First-principles data

Calculations on Ir5NiCr2 (No. 139) with r2SCAN+rVV10 yield a density of states within about 0.2 eV of the Fermi level of 0.920 states/eV per atom, a spin polarisation near the Fermi level of 37.27 % and a largest spin moment on one atom of 2.476 μB. With DFT-PBEsol, we obtain for Nb3TiCN3 (No. 156) (-3.6% axial strain along [11-20] at fixed cross-section) a density of states within about 0.2 eV of the Fermi level of 0.388 states/eV per atom, an energy relative to the unstrained cell of 21.18 meV/atom and a uniaxial stress, positive in tension of -18.32 GPa. With DFT-PBEsol, we obtain for NiCo4Fe4Mn (No. 99) (ε_[110] = -3%, uniaxial) a density of states within about 0.2 eV of the Fermi level of 1.342 states/eV per atom, a spin polarisation near the Fermi level of -6.75 %, a largest spin moment on one atom of 2.295 μB, an energy relative to the unstrained cell of 3.635 meV/atom and a uniaxial stress, positive in tension of -3.523 GPa. With WC, we obtain for gamma-CuTi-type AgTi a density of states within about 0.2 eV of the Fermi level of 0.564 states/eV per atom. With MVS, we obtain for Ru3Ir4Co (Amm2) a density of states within about 0.2 eV of the Fermi level of 1.073 states/eV per atom. With DFT-r2SCAN, we obtain for Cr2Nb2Ti3 (No. 12) a density of states within about 0.2 eV of the Fermi level of 1.283 states/eV per atom. With SOGGA, we obtain for PtFe8 (No. 139) (spin-paired calculation) a density of states within about 0.2 eV of the Fermi level of 1.628 states/eV per atom. With WC, we obtain for CuPdCo2O4 (P2/m) a density of states within about 0.2 eV of the Fermi level of 0.322 states/eV per atom.